With r2SCAN+rVV10, we obtain for the reaction O-H* + SiH3(NiPr2) → O-SiH3* + HNiPr2 (first ligand exchange) on α-cristobalite SiO$_2$(101) surface with a single-silanol density of 4.9 nm⁻² (1.63 nm² cell) (remark: not checked against measurements) a precursor-state adsorption energy before reaction (negative = bound) of -0.82 eV, an E$_{rxn}$ (separated products vs. separated reactants) of -0.75 eV, a reaction energy excluding product desorption (separated reactants to adsorbed products) of -1.20 eV and an energy needed to release the adsorbed product into the gas phase of 0.45 eV.
Calculations on the reaction SiH4(g) → SiH3* + H* (dissociative adsorption) at two top atoms that surface each other across a trough (bare Si and bare Si) on hydrogen-passivated silicon (110) surface outside the reaction site (1.25 nm² cell) with RPBE//r2SCAN+rVV10 (remark: not checked against measurements) yield a precursor-state adsorption energy before reaction (negative = bound) of 0.10 eV and an overall reaction energy, from the separated reactants to the product of -1.84 eV.